Calculated properties

Compound & Case & Method & Remark & Result \\
\hline
amorphous In-Zn oxide (In:Zn = 1:1) & O atom (bonded to 3 In and 1 Zn; 2.97 Å from the defect) at interstitial H (charge +1; as a hydroxyl; nearest metals In at 2.6 Å, In at 2.7 Å, In at 2.7 Å, In at 2.8 Å and In at 2.9 Å) & LAK on r2SCAN geometries & such values missed their lab check; a learned potential made the glass & quadrupole coupling C_Q of ¹⁷O 1.77 MHz \\
reaction Ru(dmpd)2* → Ru(CH3C(CH)CHC(CH2)CH3)(dmpd)* + H* on Ru(0001) precovered with 5.0 H per nm² & 1.59 nm² cell, dmpd: 2,4-dimethylpentadienyl & harmonic transition-state theory on RPBE//rev-vdW-DF2 & the search may have missed a lower arrangement of the layer; any barrier to entering the layer is left out; may be too fast, as any rise to the separated fragments isn't counted & log10 of the reaction probability per collision from the gas (300 °C, if the layer doesn't block it) -15.7 \\
zinc-blende GaP & tellurium-oxygen pair ($\mathrm{Te_{P}}$–$\mathrm{O_{P}}$), charge +1, spin 1/2, about C1 symmetry, nucleus: Ga with 4 P at 2.36 Å, 3.87 Å from the atom with the most spin, the higher in isotropic coupling's size of 2 such & HSE06 & this charge is never the stable one; the isotropic part lacks core polarization & isotropic ⁶⁹Ga hyperfine coupling a 110 MHz; axial ⁶⁹Ga hyperfine coupling b (A∥ = a + 2b) 5.16 MHz \\
F-43m InP containing 6.1×10²⁰ cm⁻³ of Zr_In defects (3.12% of In sites) & neutral dopant superlattice, lattice fixed at the undoped r2SCAN+rVV10 value, -42m site, without SOC & TASK on r2SCAN geometries & not checked against measurements; another form is close in energy, and other methods may prefer it & theoretical mean energy of the majority-spin impurity band in the gap (above the valence band edge) 1.52 eV; theoretical bottom of the majority-spin impurity band in the gap (above the valence band edge) 1.46 eV; theoretical top of the majority-spin impurity band in the gap (above the valence band edge) 1.57 eV; filling of the majority-spin impurity band in the gap 100 %; share on Zr of the majority-spin impurity band in the gap 66 %; share on Zr's neighbors of the majority-spin impurity band in the gap 6 % \\
bare GaAs(110) & reaction NH3(g) → NH2* + H* (dissociative adsorption; NH2 goes to the Ga atom and H to the As atom) at two bonded surface atoms (bare Ga and bare As), surface cell area 1.35 nm² & r2SCAN+rVV10 & this method missed its lab check on barriers & activation barrier (from the adsorbed state) 2.13 eV; transition-state energy (relative to the separated reactants) 0.79 eV; reverse barrier 1.00 eV \\
uncovered (111) face of platinum & O atom (bonded to Ru) of intact adsorbed RuO4, surface coverage 0.94 nm⁻² & r2SCAN on r2SCAN+rVV10 geometries & a charge-transfer final state, so the main line may lie higher & Bader charge of O (with the core hole, counting its charge) -0.49 e; adsorbate's gain of Bader electrons with the core hole (which overstates the charge transfer) 0.96 \\
Al vacancy near the interface of Si$_3$N$_4$ on polar Al$_{0.25}$Ga$_{0.75}$N surfaces & 3.2 Å into the Al$_{0.25}$Ga$_{0.75}$N from interface 1, the metal face, (0001), of Al$_{0.25}$Ga$_{0.75}$N against Si$_3$N$_4$, site bonded to 4 N & HSE06 & one site in one model; shallow levels aren't counted; a nearby site is lower; a lower state of another sort isn't counted; the defect moves or rebonds away from this site; a broken-symmetry spin state & stable charge with the Fermi level at the VBM of Al0.25Ga0.75N 1 e; stable charge with the Fermi level at the CBM of Al0.25Ga0.75N -3 e \\
amorphous multicomponent oxide with In, Ga and Zn cations in a mole ratio of 5:1:3 & In atom (bonded to 5 O at 2.04 to 2.36 Å), pristine structure from quench run 6 & r2SCAN & such values missed their lab check, which had only other elements; a learned potential made the glass & quadrupole coupling C_Q of ¹¹⁵In -174 MHz; field-gradient asymmetry η 0.87 \\